intermetallic Ta4Mn5CoAl2 (010) surface (Amm2) by DFT (r2SCAN) -> vacuum work function 4.12 eV
Ga2SnTe (R3m), (11-20) surface by r2SCAN+rVV10 -> vacuum work function 4.37 eV
Y2CrZrO6 (P21/c), (112) surface by DFT (r2SCAN) -> vacuum work function 3.49 eV
cobalt palladium sulfide CoPd3S (R-3c), (10-10) face by DFT (PBEsol) -> vacuum work function 5.04 eV
manganese boride Mn3B4 (Immm), (141) face by DFT (r2SCAN) -> vacuum work function 4.44 eV
L12 Pt3Zr (221) surface by DFT (r2SCAN) -> vacuum work function 4.54 eV
intermetallic AuGa2 (331) surface (Fm-3m) by DFT (r2SCAN) -> vacuum work function 4.44 eV
Cu3BeTe4 (I-42m), (101) surface by r2SCAN+rVV10 -> vacuum work function 5.09 eV
Co2RuBe3 (C2/m), (11-2) surface by DFT (r2SCAN) -> vacuum work function 4.77 eV
intermetallic Mn3Ir (20-21) surface (P63/mmc) by DFT (r2SCAN) -> vacuum work function 4.42 eV
intermetallic ReTc3 (211) surface (Pm-3n) by DFT (PBEsol) -> vacuum work function 4.73 eV
hafnium vanadium carbide Hf2V2C3 (C2/m), (201) face by DFT (r2SCAN) -> vacuum work function 3.77 eV
TaV5C3 (C2/m), (310) surface by DFT (r2SCAN) -> vacuum work function 3.62 eV
C15 CaNi2 (100) surface (Fd-3m) by DFT (r2SCAN) -> vacuum work function 3.12 eV
RuB4 (P42/nmc), (001) surface by DFT (r2SCAN) -> vacuum work function 5.16 eV
MAB phase manganese aluminum boride (010) surface by DFT (r2SCAN) -> vacuum work function 3.99 eV
Y6Fe3Ni (Amm2), (010) surface by DFT (r2SCAN) -> vacuum work function 2.88 eV
tetragonal molybdenum monoboride (001) surface by DFT (r2SCAN) -> vacuum work function 4.59 eV
intermetallic MnRu3 (221) surface (Pm-3m) by DFT (r2SCAN) -> vacuum work function 4.44 eV
D1a Ni4W (101) surface, NSP calculation by DFT (r2SCAN) -> vacuum work function 4.74 eV
actinium nickel germanide AcNi2Ge (R-3m), (10-14) face, NSP calculation by DFT (r2SCAN) -> vacuum work function 3.09 eV
C38-type manganese aluminum germanide (110) surface by DFT (PBEsol) -> vacuum work function 4.00 eV
Ba5Sb3 (P63/mcm), (0001) surface by r2SCAN+rVV10 -> vacuum work function 1.54 eV
Eu2LuS3 (P-3m1), (10-12) surface by DFT (r2SCAN) -> vacuum work function 2.07 eV